Computed values

Li2CeBr4Cl2 [C2/m, #12]; r2SCAN+rVV10; V/N: 27.1 Å^3/atom
KCdAs [P4/nmm, #129]; DFT-r2SCAN; crystallographic density D_x: 4.54 g/cm³; formation energy with respect to competing phases: -102 meV atom⁻¹; E_coh: 2.16 eV atom⁻¹
Zr2O [Pnnm, #58]; DFT-r2SCAN; crystallographic density D_x: 6.93 g/cm³; formation energy with respect to competing phases: 23 meV atom⁻¹; total density of states (TDOS) at E_F: 0.38 per eV per atom
KGeBr3 [R3c, #161]; r2SCAN, of the electrons alone, at long wavelengths; optical anisotropy Δn: 0.024; RI: 2.053
KAlBr4 [I41/a]; DFT-r2SCAN; formation energy per atom: -1.57 eV atom⁻¹
Na2H(OH) [R3m, #160]; DFT-r2SCAN; total (electronic + ionic) dielectric constant: 6.2
TlGaSe2 [I4/mcm, #140]; r2SCAN+rVV10; crystallographic density D_x: 6.94 g/cm³; formation energy with respect to competing phases: -81 meV atom⁻¹; E_coh: 3.37 eV atom⁻¹; vs measured: density = 6.72 g/cm³ (TlSe type, high-pressure form II, directly measured density)
CdInAlTe4 [I-4, #82]; r2SCAN+rVV10, averaged at 300 K; average effective mass of holes: 0.66 mₑ